Ge4STeSe2 (Pm, monoclinic) / r2SCAN+rVV10 (remark: doubtful: the cell and its end members may not have kept one structure) / energy of mixing from Ge4SSe3 and Ge4STe3 in the Pm structure 10.29 meV/atom
CuPt-type GaAs0.5Sb0.5 / SCAN (remark: doubtful) / density of states within about 0.4 eV of the Fermi level 0.030 states/eV per atom